crystal & symmetry & system & theory & result \\
\hline
SrTeO3 & P21/c & S substituting for O (site 3 of 3), 1 in 24 & r2SCAN+rVV10 & computed widest gap near the Fermi level 3.707 eV; computed gap between filled and empty levels 3.707 eV \\
La3CoGa3Ge2(10-10) slab & P-62m & film thickness 6.2 Å & PBEsol & magnetic moment 0.00 μB per atom \\
anti-ThCr2Si2-type La2BiO2 & - & nitrogen at the oxygen position, 1 of 10 replaced & AM05 & density of states within about 0.4 eV of the Fermi level 0.176 states/eV per atom \\
VNi14Ga & P4/mmm & palladium at the nickel position (site 1 of 5), 1 of 28 replaced & PBEsol & density of states within about 0.4 eV of the Fermi level 1.397 states/eV per atom; spin polarisation near the Fermi level -32.24 %; net spin moment of the cell 8.465 μB; largest spin moment on one atom 0.631 μB \\